Crystal & Space group & Theory & Calculated band-gap energy [eV] \\
\hline
BaCuGaP$_{2}$ & #66 & DFT (r2SCAN) & 0.16 \\
HgW4O12 & Im-3m & DFT (r2SCAN) & 0.00 \\